DFT results

Crystal & Space group & Method & Result \\
\hline
hexagonal UPt$_{2}$Sn & P6$_{3}$/mmc, No. 194 & DFT (PBE) & density 14.93 g/cm³; decomposition energy ΔE$_{d}$ (compound minus competing phases) 13 meV atom⁻¹; cohesive energy of the solid 5.73 eV atom⁻¹; N(E$_{F}$) 1.21 per eV per atom \\
tetragonal LaRh$_{2}$Sn$_{2}$ & P4/nmm, No. 129 & DFT (PBE) & density 8.69 g/cm³; decomposition energy ΔE$_{d}$ (compound minus competing phases) -27 meV atom⁻¹; cohesive energy of the solid 5.14 eV atom⁻¹; N(E$_{F}$) 0.70 per eV per atom \\
cubic Lu$_{5}$Ir$_{6}$Ge$_{6}$ & Im$\bar{3}$m, No. 229 & r2SCAN meta-GGA & density 13.45 g/cm³; decomposition energy ΔE$_{d}$ (compound minus competing phases) 113 meV atom⁻¹; cohesive energy of the solid 6.02 eV atom⁻¹; N(E$_{F}$) 0.35 per eV per atom \\
tetragonal La$_{2}$PdPtGe$_{4}$Si$_{2}$ & P4mm, No. 99 & DFT (PBEsol) & density 8.05 g/cm³; N(E$_{F}$) 0.27 per eV per atom \\